Ba3Sr3Sb2As4 (P-62m) by r²SCAN+rVV10 => electron effective mass 0.32 m_0
K2Rb2Sb2O5 (Cm) by r²SCAN => electron effective mass 1.50 m_0
C8H8Cl2CoN4S2 (C2/c) by r²SCAN+rVV10 => electron effective mass 4.10 m_0
PaCrPtO6 (P-31c) by r²SCAN => electron effective mass 2.20 m_0